DFT results

Within r2SCAN+rVV10, Ni_3 cluster on Si(111):H with each top-layer Si atom bonded to one H (lowest-energy isomer located, incl. any surface reaction) (remark: this method missed its lab check; it reacts with the surface, and a lower structure may well be missing) is found to have an energy per metal atom referenced to the bulk phase of the metal of 0.89 eV and a cluster binding energy per atom with respect to atoms in vacuum (> 0 if bound) of 3.96 eV.